compound; symmetry; system; theory; frequency below which heat is carried in 100 nm grains (50%) [cm-1]; frequency below which heat is carried in 100 nm grains (90%) [cm-1]
Ba₆TeSe₃S₂; C2/m, #12; calculated at 300 K; r2SCAN+rVV10; 48; 90
Mg₂P₂Se₆; R3̄, #148; calculated at 300 K; r2SCAN+rVV10; 52; 105
sarcopside-type Ni₃(PO₄)₂; -; calculated at 300 K; r2SCAN+U; 92; 188
Ca₂PN₃; Cmce, #64; calculated at 600 K; DFT-r2SCAN; 112; 510